Calculated properties

| Formula | Space group | Case | Functional | Remark | Result |
|---|---|---|---|---|---|
| rhombohedral Mg3InAlO6 | R3m | N-for-O substitution (site 3 of 6), 1 out of 18 | PBEsol+SOC | doubtful | calculated widest gap near the Fermi level 1.407 eV |
| trigonal VSn4S3Se7 | P3m1 | Sb-for-Sn substitution (site 2 of 4), 1 out of 12 | HSE06+D3(BJ) | doubtful: it includes the strain energy of another functional's geometry | substitution energy 1.29 eV |
| HfZr4N5 | I4/mmm | - | PET-OMat-S (machine-learned potential) | - | bulk modulus 240 GPa |
| trigonal RbGaBiH | P3m1 | Sn-for-Bi substitution, 1 out of 9 | HSE06 | - | calculated widest gap near the Fermi level 0.282 eV; calculated gap between filled and empty levels 0.000 eV |
| tetragonal Ir2Co3 | I4/mmm | (110)-oriented surface, slab thickness = 5.6 Å | HSE06 | - | calculated band gap 0.00 eV |
| FeNiZn2 | P4mm | neutral Fe vacancy, 32-atom cell, from the pure elements | HSE06 | doubtful: it includes the strain energy of another functional's geometry | defect formation energy 1.23 eV |
| rhombohedral TaIrCoAl | R3m | neutral Co-on-Ir antisite, 32 atoms per supercell | rev-vdW-DF2 | - | net spin moment of the cell 0.015 μB; largest spin moment on one atom 1.267 μB |
| C11b Cr2Al | - | Zr-for-Al substitution, 1 out of 9 | r2SCAN | - | lattice constant a 2.943 Å; lattice constant c 8.771 Å; mean distance from the doped site to its 14 nearest neighbours 2.780 Å; change in volume per atom 2.507 % |
| Hf6CoPt | Pm-3 | - | r2SCAN | - | density of states within about 0.4 eV of the Fermi level 1.124 states/eV per atom; energy of mixing from Hf3Pt and Hf3Co in the Pm-3n structure 4.605 meV/atom |
| tetragonal Ba3GeO | I4/mcm | - | LAK | doubtful: it includes the strain energy of another functional's geometry | energy of formation -1.45 eV/atom |
| hexagonal VS2 (vanadium(IV) sulfide) | P6_3mc | Bi-for-vanadium substitution, 1 out of 8 | r²SCAN+rVV10 | - | lattice constant a 3.378 Å; lattice constant c 11.53 Å; mean distance from the doped site to its 6 nearest neighbours 2.591 Å; change in volume per atom 10.05 % |
| trigonal NbTi2Si3C6 | P3m1 | In-for-Ti substitution (site 1 of 2), 1 out of 6 | PBEsol | - | density of states within about 0.4 eV of the Fermi level 0.199 states/eV per atom |
| Sc4RuCu2Zn | R-3m | - | PBEsol | - | density of states within about 0.4 eV of the Fermi level 0.694 states/eV per atom |
| monoclinic YZnGeN3 | Cc | In-for-Ge substitution, 1 out of 6 | r²SCAN+D3(BJ)-ATM | - | net spin moment of the cell 1 μB; largest spin moment on one atom 0.353 μB |
| trigonal RaMnTeO6 | P312 | neutral native Te interstitial, 27 atoms per supercell | PBEsol | - | net spin moment of the cell 8.929 μB; largest spin moment on one atom 2.362 μB |
| rhombohedral ScAl3Te6 | R3 | - | SevenNet-l3i5 (machine-learned potential) | - | energy of formation -0.56 eV/atom |
| tetragonal MgZn2Se3 | I-4m2 | (100)-oriented surface, slab thickness = 8.1 Å | PET-OMat-S (machine-learned potential) | - | surface energy 0.34 J/m2 |
| orthorhombic Zr3NbTi2Ge4 | Amm2 | - | MS1 | - | density of states within about 0.4 eV of the Fermi level 0.734 states/eV per atom |
| rhombohedral La3Rh2 | R-3 | Zr-for-La substitution (4-fold site), 1 out of 18 | r2SCAN | - | density of states within about 0.4 eV of the Fermi level 0.802 states/eV per atom |
| monoclinic HfZrTiPtAu2Al3 | Pm | - | r2SCAN | - | calculated band gap 0.00 eV |
| tetragonal TiNbMoAl | P4mm | - | PET-OMat-S (machine-learned potential) | - | bulk modulus 148 GPa |
| wurtzite-stannite Cu2CdSiS4 | - | Sn-for-Cu substitution, 1 out of 8 | r²SCAN+D3(BJ) | doubtful: it includes the strain energy of another functional's geometry | substitution energy 2.79 eV |
| Ta3WRu2 | P4/mmm | (101) surface, 6.0 Å film | GAM | - | density of states within about 0.2 eV of the Fermi level 1.138 states/eV per atom |
| tetragonal WZnAl2 | I-4m2 | (100)-oriented surface, slab thickness = 9.2 Å | HSEsol | - | calculated band gap 0.00 eV |
| rhombohedral RhPd3As8 | R-3 | - | r2SCAN | - | density of states within about 0.4 eV of the Fermi level 0.319 states/eV per atom |
| hexagonal SrTa4O11 | P6_322 | Pd-for-Ta substitution (site 1 of 2), 1 out of 8 | r2SCAN | - | lattice constant a 6.248 Å; lattice constant c 12.30 Å; mean distance from the doped site to its 6 nearest neighbours 1.966 Å; change in volume per atom -0.944 % |
| tetragonal BaPt4Al4 | I4/m | (100)-oriented surface, slab thickness = 8.7 Å | BEEF-vdW | doubtful | density of states within about 0.2 eV of the Fermi level 0.523 states/eV per atom |
| monoclinic ordered SrMg1.5Cd0.5SbBi | Cm | - | PBEsol | - | volume 30.4 Å³/atom |
| monoclinic WPO5 | C2/c | As-for-O substitution (site 2 of 3), 1 out of 20 | MS-B86bl | doubtful: it includes the strain energy of another functional's geometry | substitution energy 4.80 eV |
| tetragonal La2Zn4Ga3Sn | P-4m2 | neutral Zn vacancy (site 3 of 3), 30 atoms per supercell | r2SCAN | - | mean outward shift of the defect site's first shell of neighbours -0.170 Å; largest shift of a host atom 0.332 Å |
| super-Cmcm indium monoantimonide | - | Ga-for-In substitution (site 1 of 2), 1 out of 12 | PBEsol | - | lattice constant a 6.005 Å; lattice constant b 6.127 Å; lattice constant c 17.54 Å; mean distance from the doped site to its 8 nearest neighbours 3.161 Å; change in volume per atom -1.291 % |
| HfSTe | - | freestanding sheet | HISS | doubtful | ionization energy 5.33 eV |